Calculated properties

1. vanadium nitride (P6̄m2), solute Ge atoms, chemical potentials bounded by the elemental phases or spontaneous vacancy formation, competing compounds not considered: r2SCAN (remark: this method missed its lab check; this route is in doubt) activation energy for V-vacancy-mediated diffusion at equilibrium under V-rich conditions, referenced to the most stable site 7.39 eV, equilibrium Ea for N-vacancy-assisted diffusion from the ground-state site, V-rich 4.32 eV, equilibrium Ea for V-vacancy-assisted diffusion from the ground-state site, N-rich 4.03 eV, activation energy for N-vacancy-mediated diffusion at equilibrium under N-rich conditions, referenced to the most stable site 11.80 eV